Simulation summary

Compound & Symmetry & Method & Shear modulus [GPa] & Young's modulus [GPa] \\
\hline
rhombohedral Ca$_3$LiO$_6$Os & R$\bar{3}$c & r²SCAN & 62 & 157 \\
orthorhombic Cd$_2$SeTe$_2$Zn & Imm2 & r2SCAN+rVV10 & 17 & 46 \\
In11RhMo12O48 & Cmmm & r2SCAN+U & 90 & 236 \\
KSr4(BO3)3 & Ama2 & r²SCAN & 44 & 113 \\
tetragonal BiIn$_2$La & P4/mmm & r²SCAN & 22 & 59 \\
monoclinic BiBr$_6$Li$_3$ & C2/m & r2SCAN+rVV10 & 13 & 31 \\
monoclinic CrF$_6$Na$_3$ & P2$_1$/c & r2SCAN+U & 28 & 72 \\
tetragonal NTaTi & P4/nmm & r²SCAN & 100 & 264 \\
monoclinic GaN$_3$Zr$_6$ & P2$_1$/m & r²SCAN & 82 & 209 \\
rhombohedral HgPb$_4$ & R$\bar{3}$m & r2SCAN+rVV10 & 6 & 17 \\
orthorhombic Cd$_2$HgS$_2$Se & Imm2 & r2SCAN+rVV10 & 15 & 41 \\
cubic BRu$_3$Zr & Pm$\bar{3}$m & r²SCAN & 152 & 379 \\
triclinic CuO$_{48}$Ru$_{15}$Y$_{16}$ & P$\bar{1}$ & r²SCAN & 68 & 184 \\
rhombohedral Pd$_3$Te$_8$ & R$\bar{3}$ & r²SCAN & 29 & 76 \\
CaSc4Au5 & P4/mmm & r²SCAN & 38 & 101 \\
rhombohedral Ge$_{64}$Pt & R$\bar{3}$m & PBEsol & 45 & 110 \\
rock-salt ScBi & Fm-3m & r²SCAN & 36 & 92 \\
cubic Si$_{23}$Sn & Pm$\bar{3}$n & r²SCAN & 49 & 124 \\
tetragonal GaInMgS$_4$ & I$\bar{4}$ & r2SCAN+rVV10 & 21 & 54 \\
K6Zn4O6(O2) & P-1 & r²SCAN & 15 & 40 \\
monoclinic As$_{24}$Sb$_7$Te$_{48}$V & Cm & r2SCAN+rVV10 & 14 & 35 \\
monoclinic SbSc$_6$Se$_5$ & C2/m & r²SCAN & 44 & 112 \\
orthorhombic CdOZr$_3$ & Cmcm & r²SCAN & 70 & 178 \\
Fe3GaSi2 & P212121 & r²SCAN & 106 & 263 \\
tetragonal Hf$_4$LiN$_5$ & I4/m & r²SCAN & 178 & 430 \\
Rb8Li8Mg7RuO16 & Cm & r²SCAN & 17 & 47 \\
rhombohedral Sc$_3$Te$_4$ & R3m & r2SCAN+rVV10 & 18 & 46 \\
tetragonal Al$_6$MoTi & P4/mmm & r²SCAN & 106 & 251 \\
tetragonal GeKTe$_5$Tl & I4/mcm & r²SCAN & 10 & 26 \\
rhombohedral CaIn$_5$O$_8$ & R$\bar{3}$m & r²SCAN & 45 & 123 \\
orthorhombic CuOY$_3$ & Cmcm & PBEsol & 43 & 110 \\
orthorhombic GeSe & Cmcm & r2SCAN+D4 & 17 & 42 \\